[PET-OMat-S (machine-learned potential)] tetragonal Cu8Ga in I4/mmm: volume = 12 Å^3/atom
[GW (G₀W₀@r2SCAN)] cubic Hg3S4Sn in P-43m, -1% (001) biaxial strain: calculated Eg = 1.0 eV
[HSE06 hybrid DFT] TiGa7 in Fm-3m, on the lattice of TiAl7: calculated Eg = 0.0 eV
[DFT-LDA] ScHfN in P-6m2, at 10 GPa: calculated Eg = 0.0 eV